hexagonal close-packed Ar | HISS | calculated direct band gap 11.08 eV; vs measured: Ar (fcc, Fm-3m): band gap 14.2 eV
CaC2 (I4/mmm) | mBJ | calculated direct band gap 3.248 eV